| Crystal | Space group | System | Method | Remark | Theoretical electronic band gap [eV] |
|---|---|---|---|---|---|
| orthorhombic lead tin mercury selenide PbSn$_{2}$HgSe$_{4}$ | No. 65 | - | rSCAN | - | 0.00 |
| monoclinic CaTiAs$_{2}$O$_{8}$ | No. 12 | - | HSE06 hybrid DFT | - | 3.86 |
| SrY2H8 | P4/mmm | - | HSE06 hybrid DFT | - | 0.36 |
| monoclinic ordered Ta$_{0.25}$Nb$_{0.75}$As$_{0.25}$P$_{0.75}$ | No. 8 | at 10 GPa | DFT (PBEsol) | - | 0.00 |
| Mn5Sn6 | Immm | - | HSE03 | not the ground state | 0.00 |
| MgHg3S4 | R3m | +3% biaxial strain in the (11-20) plane | HSE06 hybrid DFT | - | 0.76 |
| Rb3SbF6 | R3 | - | DSH | - | 8.32 |
| RhSeBr | P3m1 | - | DD-RSH-CAM | - | 1.90 |
| monoclinic AlNbO4 | C2/m | -0.8% uniaxial strain along [010] | AM05 | - | 3.52 |
| triclinic Pb$_{4}$H$_{6}$Cl$_{10}$Si$_{4}$ | No. 2 | - | HSEsol | - | 3.11 |
| B2 IrAl | No. 221 | at 8 GPa | WC | - | 0.00 |
| tetragonal ScPt$_{2}$Ga$_{7}$ intermetallic | No. 139 | +2.4% biaxial strain in the (110) plane | TM | - | 0.00 |
| Pd5ZnBi | P4/mmm | +1% biaxial strain in the (001) plane | PBEsol+DMFT | - | 0.00 |
| tetragonal aluminum ruthenium nickel carbide AlRuNi$_{2}$C | No. 123 | - | optB86b-vdW | - | 0.00 |
| monoclinic LaPd$_{4}$Al$_{3}$ intermetallic | No. 12 | -2% biaxial strain in the (0001) plane | r2SCAN meta-GGA | - | 0.00 |
| rhombohedral Sc$_{4}$AgNi$_{2}$Zn intermetallic | No. 166 | - | DFT-LDA | - | 0.00 |